First-principles data

O2 on Rh(111) at -2% strain, with oxygen at 3/8 ML, beside the pair; r2SCAN (our DFT code); Ea for O2 dissociation 0.41 eV; energy of dissociative adsorption of O2 -1.82 eV; surface work function φ prior to O2 adsorption 6.10 eV
O2 on 3/4 ML O/Ti(0001); BEEF-vdW (VASP, free layers: 2, k points: 12, layers: 4); Ea for O2 dissociation 0.00 eV; energy of dissociative adsorption of O2 -9.17 eV; surface work function φ prior to O2 adsorption 5.04 eV
O2 on V(110), with oxygen at 1/2 ML; r2SCAN (VASP, free layers: 2, k points: 12, layers: 4); Ea for O2 dissociation 0.00 eV; energy of dissociative adsorption of O2 -8.85 eV; surface work function φ prior to O2 adsorption 5.27 eV
O2 on (110)-oriented niobium strained by +0.5%, with an oxygen adlayer of 1/4 monolayer; PET-MAD (a learned potential); Ea for O2 dissociation 0.00 eV; energy of dissociative adsorption of O2 -11.44 eV